Computed values

Within transition-state theory on HSE06-D3(BJ)//r²SCAN+rVV10, MoCl5 adsorbed on a full inhibitor layer of HCOOH (bound by HCOOH + NH2* → CHO2* + NH3; 4.3 per nm²) on amorphous Si3N4 surface with 4.3 NH2 nm⁻² and 4.3 NH nm⁻² (1.16 nm² cell, gas at 10 Pa) (remark: not checked against measurements; one patch of a glass that a learned potential made; the slab has a lower form; with estimated vibrations) is found to have a log10 of the equilibrium site occupancy (fraction of sites) by the intact molecule at 400 °C, neglecting reactions of -4.9.
Within transition-state theory on r²SCAN+rVV10, HfCl4 adsorbed on a full inhibitor layer of iodoethane (bound by EtI → C2H4* + I* + ½ H2; 2.7 per nm²) on clean (110) facet of W (1.48 nm² cell, gas at 10 Pa) (remark: not checked against measurements; with estimated vibrations) is found to have a log10 of the equilibrium site occupancy (fraction of sites) by the intact molecule at 250 °C, neglecting reactions of -8.0.
Within transition-state theory on optB88-vdW//r²SCAN+rVV10, acetylacetone (enol) adsorbed on amorphous HfO2 with 6.7 OH per nm² (1.19 nm² cell, gas at 10 Pa) (remark: not checked against measurements; one patch of a glass that a learned potential made) is found to have a log10 of the equilibrium site occupancy (fraction of sites) by the intact molecule at 250 °C, neglecting reactions of -0.9.
CF3C2H4SH adsorbed on clean (0001) facet of Ru (1.01 nm² cell, gas at 10 Pa) was studied in transition-state theory on rev-vdW-DF2//r²SCAN+rVV10 (remark: this method missed its lab check on desorption), where its log10 of the equilibrium site occupancy (fraction of sites) by the intact molecule at 250 °C, neglecting reactions equals 0.0.
Within transition-state theory on r²SCAN+rVV10, acetylacetone (enol) adsorbed on model native oxide of W: a-WO3, 4.1 OH nm⁻² (1.46 nm² cell, gas at 10 Pa) (remark: not checked against measurements; one patch of a glass that a learned potential made) is found to have a log10 of the equilibrium site occupancy (fraction of sites) by the intact molecule at 250 °C, neglecting reactions of -4.9.
Within transition-state theory on optB88-vdW//r²SCAN+rVV10, tricarbonyl(2,3-dimethylbutadiene)ruthenium adsorbed on a full inhibitor layer of acetylacetone (enol) (bound by Hacac → C5H7O2* + ½ H2; 3.4 per nm²), less one molecule per cell, on TiN(100) (clean surface) (1.78 nm² cell, gas at 10 Pa) (remark: not checked against measurements; its electronic state is in doubt; with estimated vibrations) is found to have a log10 of the equilibrium site occupancy (fraction of sites) by the intact molecule at 250 °C, neglecting reactions of -9.6.
Within transition-state theory on ωB97M-V//r²SCAN+rVV10, tetrakis(tert-butoxo)hafnium adsorbed on a full inhibitor layer of bis(dimethylamino)dimethylsilane (bound by SiMe2(NMe2)2 + H* → SiC4H12N* + C2H7N; 2.1 per nm²), less one molecule per cell, on amorphous SiO2 with 4.1 OH/nm² (1.45 nm² cell, gas at 10 Pa) (remark: not checked against measurements; crowded by its periodic images; one patch of a glass that a learned potential made; the reference layer relaxed to a lower form; the slab has a lower form; with estimated vibrations) is found to have a log10 of the equilibrium site occupancy (fraction of sites) by the intact molecule at 250 °C, neglecting reactions of -5.9.
Tricarbonyl(trimethylenemethane)ruthenium adsorbed on a full inhibitor layer of trichloro(propyl)silane (bound by Si(nPr)Cl3 → SiC3H7Cl2* + Cl*; 2.0 per nm²), less one molecule per cell, on clean (111) facet of Cu (1.48 nm² cell, gas at 10 Pa) was studied in transition-state theory on rev-vdW-DF2//r²SCAN+rVV10 (remark: not checked against measurements; with estimated vibrations), where its log10 of the equilibrium site occupancy (fraction of sites) by the intact molecule at 250 °C, neglecting reactions equals -7.6.
Within transition-state theory on rev-vdW-DF2//r²SCAN+rVV10, bis(ethylbenzene)molybdenum adsorbed on a full inhibitor layer of butylphosphonic acid (bound by BuPO3H2 + OH* → PC4H10O3* + H2O; 5.4 per nm²) on amorphous Al2O3 with 7.2 OH/nm² (1.11 nm² cell, gas at 10 Pa) (remark: not checked against measurements; crowded by its periodic images; one patch of a glass that a learned potential made; the reference layer relaxed to a lower form; the slab has a lower form; with estimated vibrations) is found to have a log10 of the equilibrium site occupancy (fraction of sites) by the intact molecule at 250 °C, neglecting reactions of -8.7.
Tetrakis(dimethylamido)hafnium adsorbed on a full inhibitor layer of pyridine (bound by pyridine → C5H4N* + ½ H2; 4.6 per nm²), less one molecule per cell, on clean (110) facet of Mo (1.54 nm² cell, gas at 10 Pa) was studied in transition-state theory on optB88-vdW//r²SCAN+rVV10 (remark: not checked against measurements; with estimated vibrations), where its log10 of the equilibrium site occupancy (fraction of sites) by the intact molecule at 250 °C, neglecting reactions equals -8.4.
Tetrakis(dimethylamido)hafnium adsorbed on a full inhibitor layer of butanethiol (bound by BuSH + OH* → C4H9S* + H2O; 3.1 per nm²), less one molecule per cell, on amorphous Ta2O5 with 4.7 OH per nm² (1.27 nm² cell, gas at 10 Pa) was studied in transition-state theory on ωB97M-V//r²SCAN+rVV10 (remark: not checked against measurements; one patch of a glass that a learned potential made; the slab has a lower form; with estimated vibrations), where its log10 of the equilibrium site occupancy (fraction of sites) by the intact molecule at 250 °C, neglecting reactions equals -4.1.
MoO2Cl2 adsorbed on a full inhibitor layer of aniline (bound by aniline → C6H6N* + ½ H2; 2.0 per nm²) on clean (0001) facet of Co (1.47 nm² cell, gas at 10 Pa) was studied in transition-state theory on optB88-vdW//r²SCAN+rVV10 (remark: not checked against measurements; the inhibitors move aside, over an unknown barrier; with estimated vibrations), where its log10 of the equilibrium site occupancy (fraction of sites) by the intact molecule at 400 °C, neglecting reactions equals -3.8.